Simulation summary

[DFT-r2SCAN] HfNbCu in P4/nmm, #129: V/N = 17.1 Å³ per atom
[DFT-r2SCAN] Mg6SeTe5 in R3, #146: V/N = 32.4 Å³ per atom
[DFT-r2SCAN] Rb4SSe in P4/mmm, #123: lowest zone-center optical phonon frequency (negative if imaginary) = 50.43 1/cm, directionally averaged lattice thermal conductivity κL at room temperature = 1.921 W/m-K, phonon thermal conductivity κph in the plane normal to c at room temperature = 1.979 W/m-K, lattice thermal conductivity κL along c at room temperature = 1.805 W/m-K, directionally averaged lattice thermal conductivity at room temperature without isotope scattering = 1.930 W/m-K
[DFT-PBEsol] Ge5Si7 in P3m1, #156: bulk modulus B0 = 83 GPa
[DFT-PBEsol] PdCuZn4 in C2/m: lowest zone-center optical phonon frequency (negative if imaginary) = 81.17 1/cm, e-ph coupling constant = 0.359, electronic MFP λe (T = 300 K) = 13.35 nm
[optB88-vdW] BaSrAg2Ge6 in Amm2, #38: E_f = -0.30 eV per atom
[PET-OMAD-S (machine-learned potential)] YCdCu in I4mm, #107: E_f = -0.18 eV per atom
[PET-OMAD-S+D3(BJ) (machine-learned potential)] In3Ga2Al2As7 in R3m, #160: E_f = -0.21 eV per atom
[PBEsol+D3(BJ)] Au2Al2Se3S in Pm, #6 (remark: doubtful: it relaxed to a cell whose proportions differ from the given one's by over 8%): V/N = 21.9 Å³ per atom
[r2SCAN+SOC] ZnRhF6 in R-3: maximum atom-resolved spin moment = 0.691 Bohr magnetons, magnitude of the largest atomic orbital magnetic moment = 0.017 Bohr magnetons
[SevenNet-0 (machine-learned potential)] In3NAs2 in P3m1, #156, +1.5% strain applied along the [0001] axis: elastic strain energy = 1.111 meV per atom, uniaxial normal stress (compression negative) = 0.943 GPa
[DFT-r2SCAN] Li8SF6 in R-3, #148: V/N = 10.5 Å³ per atom
[DFT-HSE06] Ni3In2Bi in P-6m2: C44 = 44.09 GPa, Voigt-Reuss-Hill Poisson ratio ν_VRH = 0.312, polycrystalline longitudinal elastic wave velocity vl = 4.243 km/s, transverse sound velocity vt of the polycrystalline aggregate = 2.217 km/s, elastic-constant Debye temperature TD = 283.5 K
[PBEsol+U] Zn2SSe in P3m1, #156: V/N = 20.3 Å³ per atom
[Stillinger-Weber (force field)] wurtzite cadmium telluride in P63mc, #186, +1% isotropic strain within the (11-20) plane: lowest zone-center optical phonon frequency (negative if imaginary) = 47.25 1/cm
[r2SCAN+SOC] Ga5N4As in R3m, #160: E_f = -0.36 eV per atom
[DFT-r2SCAN] TiSiO4 in I-4m2: V/N = 10.0 Å³ per atom
[HISS] WNi3 in Pm-3n, #223: mean density of states in a window of roughly ±0.2 eV centred on EF = 0.217 states/eV per atom
[r2SCAN+SOC] Cu3Au-type PtNi3, -2% isotropic strain within the (110) plane: mean density of states in a window of roughly ±0.2 eV centred on EF = 1.180 states/eV per atom, maximum atom-resolved spin moment = 0.821 Bohr magnetons, magnitude of the largest atomic orbital magnetic moment = 0.099 Bohr magnetons
[SevenNet-l3i5 (machine-learned potential)] WRuCu2 in Ama2, #40: E_f = 0.19 eV per atom
[DFT-HSE06] ZrRh2 in Fd-3m, #227, using the ZrCo2 cell parameters: theoretical Eg = 0.00 eV
[MACE-MPA-0+D3(BJ) (machine-learned potential)] Ga4Te3Se in P3m1, +0.75% shear strain between [0001] and [11-20] (remark: without LO-TO splitting): highest Γ-point phonon frequency = 257 1/cm
[PET-OMat-S (machine-learned potential)] BeZn3S2Se2 in Cmm2, #35, -1% isotropic strain within the (001) plane: elastic strain energy = 1.226 meV per atom, avg. in-plane stress (+ = tension) = -0.982 GPa
[DFT-HSE06] IrPt4 in I4/m, #87, +1% strain applied along the [110] axis: theoretical Eg = 0.00 eV